formula  symmetry  system  method  remark  result
CaNiSi2  No. 63  -  HISS  -  density of states within about 0.2 eV of the Fermi level 0.276 states/eV per atom; shear modulus (Hill average) 62.07 GPa; Young's modulus (Hill average) 155.5 GPa; Poisson's ratio (Hill average) 0.253; longitudinal speed of sound in a polycrystal 6.928 km/s; transverse speed of sound in a polycrystal 3.986 km/s
BaYCu2Ga2  P-3m1  -  DFT-HSE06  -  density of states within about 0.2 eV of the Fermi level 0.467 states/eV per atom
TiAu4  I4/m  -  LAK  -  density of states within about 0.2 eV of the Fermi level 0.620 states/eV per atom
Nb2Ru  No. 139  -  SCAN+rVV10  -  reflectance at 589 nm 58.27 %; refractive index at 589 nm 4.431; extinction coefficient at 589 nm 3.602; refractive index at 193 nm 1.070; extinction coefficient at 193 nm 3.015
HfZrMn4  No. 216  up-up-down-down magnetic structure  WC  -  magnetic moment 0.0 μB/atom
Pb5Hf3Ti2O15  No. 160  -  WC  -  calculated band gap 2.6 eV
Sc4In3N7  No. 139  external pressure of 3 GPa  mBEEF  -  onset of strong absorption (10 per μm) 3.035 eV; reflectance at 589 nm 27.59 %; refractive index at 589 nm 3.200; extinction coefficient at 589 nm 0.191; refractive index at 193 nm 2.345; extinction coefficient at 193 nm 1.609
RbCaSbCl6  No. 149  -  DFT-HSE06  -  calculated band gap 4.5 eV
Sc2Ir3Pb2  R3m  -  MACE-MPA-0 (machine-learned potential)  -  lowest optical phonon at the zone centre (negative if imaginary) 59.16 cm⁻¹
VFe4AlSi2  R-3m  R-3m order with 50% unlike pairs  MACE-MPA-0 (machine-learned potential)  -  formation energy -0.5 eV/atom
NiCuSn  No. 107  external pressure of 8 GPa  PBEsol+DMFT  -  largest lasting moment of a d shell in the paramagnet 0.019 μB; largest instantaneous moment of a d shell 0.913 μB; mass enhancement of the quasiparticles 1.120
In4AlP3Sb2  No. 44  -  DFT-HSE06  -  lattice constant a 4.282 Å; lattice constant b 4.309 Å; lattice constant c 30.34 Å; density 4.882 g/cm³; mean distance to the nearest neighbour 2.600 Å; shortest distance from P to its first shell of neighbours 2.462 Å
In2Ga2STe3  No. 156  -  vdW-DF-cx  doubtful: it includes the strain energy of another functional's geometry  formation energy -0.4 eV/atom
Hg3ZnSTeSe2  No. 38  -  DFT-HSE06  -  formation energy -0.3 eV/atom
C4Cl3CoO4Si  No. 146  -0.75% [11-20] uniaxial strain  r2SCAN+D3(BJ)  -  volume 19 Å³/atom
In2Al3PAs4  No. 44  (001) biaxial strain, ε∥ = +3%, ε⊥ = 0  WC  -  calculated smallest direct gap 0.665 eV